Simulation summary

We ran G0W0@ωB97X-D3(BJ)//ωB97X-D3(BJ) on gaseous Si(OMe)3(OtBu) (name: (tert-butoxy)trimethoxysilane) (remark: not checked against measurements) and found that its BE of occupied level 20 (levels counted from the highest, degeneracies grouped) is 22.3 eV, its BE of occupied level 21 (levels counted from the highest, degeneracies grouped) is 22.5 eV, its BE of occupied level 22 (levels counted from the highest, degeneracies grouped) is 25.1 eV, its BE of occupied level 23 (levels counted from the highest, degeneracies grouped) is 30.9 eV and its BE of occupied level 24 (levels counted from the highest, degeneracies grouped) is 31.9 eV.

We ran r²SCAN+rVV10 on the reconstructed fluorinated wurtzite ZnO(10-10) surface bearing F, after replacement of 0.7 O atoms per nm² with 2 F each (periodic surface cell, 1.34 nm² in area) (remark: from a provisional projection) and found that its average F-Zn bond order (ICOBI) for added F bonded to 3 Zn (at least one of them more than 0.6 Å above the F) is 0.13.

When a Zn atom (bonded to 4 O; 3.23 Å from the defect) at an O vacancy (charge 0; the missing O was bonded to 2 In and 2 Zn; nearest metals Zn at 1.4 Å, In at 1.8 Å, Zn at 2.3 Å, In at 3.1 Å and Zn at 3.2 Å) in amorphous In-Ga-Zn-O (In:Ga:Zn = 1:3:2) is calculated with r2SCAN (remark: not checked against measurements; a learned potential made the glass; with the core hole its sign may differ), the initial-state Zn 1s core-level binding energy shift relative to the Zn average in the defect-free film is 0.32 eV and the Zn 1s BE shift (initial state only, same atom, defective minus pristine) is -0.11 eV.

When a C atom (in C2H6N; bonded to 3 H and N; one of 2 alike) of reacted ZrCp(NMe2)3 (split into C9H17FN2Zr (with F from the slab, on F) and C2H6N (on Si)) on Si(100)-(2×1):F with F–Si–Si–F dimers (adsorbed at a surface density of 0.85 × 10¹⁴ per cm²) is calculated with r²SCAN+rVV10 (remark: other products may be lower), the d_min(C–H) is 1.09 Å, the longest C–H bond is 1.10 Å, the C-N bond distance is 1.46 Å and the z − z(top heavy atom of the adsorbate-free surface) is 1.3 Å.

When the Si(As)–Se(As) pair in cubic gallium arsenide (charge 0, Cs symmetry, local vibrational mode: the 2nd highest of 3) is calculated with r2SCAN, the change in harmonic wavenumber when the defect's silicon-28 atom is replaced by silicon-30 is -10.7 cm⁻¹.

We ran LAK ΔSCF on r²SCAN geometries on an added Al atom (bonded to 1 O at 1.84 Å and 4 N at 2.03 to 2.12 Å; 0.4 Å outside the electrode's outer plane) at Al on Ti's site (0.4 Å outside the electrode's outer plane) in a stack of monoclinic HfO2(010) between TiN(001) electrodes (remark: atoms' shifts narrowly missed their lab check; one small model of the interface; the stack has a lower, rebuilt form; the oxide's binding energies are probably too high) and found that its Fermi-level-referenced Al 2p binding energy (calibrated with one measured line) is 74.80 eV.

When the W(NH2)Cl4···NH3 precursor complex on the gas-phase protolysis pathway to W(NH2)2Cl3 + HCl (spin multiplicity 2) is calculated with PBE0-D3(BJ)//ωB97X-D3(BJ) (remark: not checked against measurements; strong spin-orbit coupling is left out), the H_rel (298 K, separated reactants as zero) is -102.8 kJ mol⁻¹.

We ran r²SCAN+rVV10 on Sb_4 on TiN(111):O, with O in all sites of the next N layer (lowest-energy structure lying parallel to the surface) (remark: an idealized termination; the flat form isn't level) and found that its r_min(Sb-Sb) within the cluster is 2.87 Å, its shortest interatomic distance to O in the surface is 2.08 Å, its net atomic charge summed over the cluster, Bader method is 1.41 e, its total Hirshfeld spin moment of the cluster is 0.0 Bohr magnetons and its cluster adhesion energy referenced to the unrelaxed gas-phase cluster in its supported shape (positive means bound) is 1.48 eV.

We ran PBE0-D3(BJ) on r²SCAN+rVV10 geometries on the reaction Se-Se + H2 → Se-H + H-Se of one molecule with one Se-Se bond in amorphous As2Se3 (at one 2.37 Å bond picked for a low product, with the attacked Se bonded to 1 Se and 1 As, and the leaving Se to 1 Se and 1 As at an angle of 97° to the bond) (remark: barely checked against measurements; a learned potential made the glass; other bonds change too; probably about 0.2 eV too low, to judge by coupled cluster on molecules) and found that its E_TS (vs. free gas + empty glass) is 1.94 eV and its activation energy relative to the molecule's lowest-energy state next to the bond is 1.84 eV.

We ran PBE0-D3(BJ)/SMD//B3LYP-D4 on In–O bond cleavage in In(OH)2(H2O)-OIn(OH)2(H2O) (a cluster model of In2O3) by H2PO4⁻ in aqueous solution (3 added explicit waters, c(etchant) = 1 mol/L, via initial addition of the new group to the metal) (remark: this method missed its lab check; the metal has fewer neighbors than in many solids, so may react far more easily than its film; the metal may hold too few waters; ωB97M-V's barriers on metals are below measured ones; forms with a further bridge, which can be much lower, were left out) and found that its maximum Gibbs energy rise from the reactants or any minimum to a later transition state at 25 °C is 39.2 kJ mol⁻¹ and its lg(k/s⁻¹) per bond from Eyring theory at 25 °C and c(etchant) = 1 mol/L is 5.9.

We ran rev-vdW-DF2 on CH3N(CH3)CH2C(CH3)O on η2-CuAl(001), Al/Cu termination, axes chosen so that b < c < a and found that its ΔZPE_ads is 0.07 eV, its q_ads (Bader) is -1.58 e, its adsorption-induced work function shift Δφ for a surface area of 1.23 nm² per adsorbate is -0.48 eV and its wavenumber of the stiffest harmonic adsorbate mode is 3051 cm⁻¹.

When AlP (F-43m) with Cd on 6.25% of the Al sites (1.5×10²¹ cm⁻³) (periodic array of neutral dopants, at the undoped r2SCAN lattice, no spin-orbit coupling) is calculated with TASK on r²SCAN geometries (remark: not checked against measurements), the valence band edge shift due to doping (lowest split component) is -0.511 eV, the spectral weight (SW) of the lowest of the levels split from the top of the valence band is 19 %, the doping shift ΔE_v of the second-lowest-energy component of the split VB edge is 0.240 eV and the Bloch spectral weight of the second level of the split VBM in order of increasing energy is 77 %.